Crystal  Space group  System  Theory  Remark  Result
rhombohedral Nb2Ni3Co  R-3m, #166  2.5 GPa  GGA-PBEsol  without LO-TO splitting  highest zone-center phonon frequency 405 cm-1
LiPr2Se3H  Immm  -  v2-sregTM  -  density of states within about 0.2 eV of the Fermi level 0.634 states/eV per atom; spin polarisation near the Fermi level 95.43 %; largest spin moment on one atom 1.958 μB
tetragonal Ti2IrAg  P4/mmm, #123  lattice parameters set to Sc2IrAg values  PBEsol+DMFT  -  largest lasting moment of a d shell in the paramagnet 0.288 μB; largest instantaneous moment of a d shell 1.648 μB; mass enhancement of the quasiparticles 1.274
V2MoRu  Fm-3m  -  GGA-PBEsol  -  lowest optical phonon at the zone centre (negative if imaginary) 200.2 cm⁻¹; electron-phonon coupling constant λ 0.334; electrons' mean free path at 300 K 11.81 nm
tetragonal SrCr2C2  I4/mmm, #139  -  HSE  -  volume 14.8 Å³/atom
YB2C2  I4/mcm  -  LAK  -  formation energy -0.51 eV/atom
MgCdSSe  Pmc21  -  r2SCAN+D3(BJ)  -  static dielectric constant 7.7
monoclinic Na3InP2O8  C2/m, #12  -  r2SCAN+D3(BJ)-ATM  -  mean electronic relative permittivity 2.640; long-wavelength refractive index (mean over directions) 1.625
Pb2ZnO2BrCl  Cm  -  r2SCAN+rVV10  -  volume 20.5 Å³/atom
tetragonal ScIrGa5  P4/mmm, #123  -  HISS  -  volume 16.8 Å³/atom
Mo3WN2  Pmm2  +2% uniaxial strain along [001], other dimensions held  HSE  -  density of states within about 0.2 eV of the Fermi level 0.290 states/eV per atom; energy relative to the unstrained cell 8.970 meV/atom; uniaxial stress, positive in tension 11.67 GPa
cubic LuRu3B  Pm-3m, #221  -  HSE  -  volume 14.1 Å³/atom
Li3ReO4  I-42m  at 10 GPa  GW (G0W0 from r2SCAN)  -  calculated band gap 2.00 eV
Al4SnSiSe2  I-4  -  PET-OMat-S (machine-learned potential)  -  bulk modulus 50 GPa
orthorhombic ordered Mg0.4Zn0.6S0.8Se0.2  Imm2, #44  -  r²SCAN  -  volume 21.4 Å³/atom
orthorhombic Ta7Cr  Cmmm, #65  -  r²SCAN  -  lattice constant a 6.529 Å; lattice constant b 13.05 Å; lattice constant c 3.240 Å; density 15.86 g/cm³; mean distance to the nearest neighbour 2.771 Å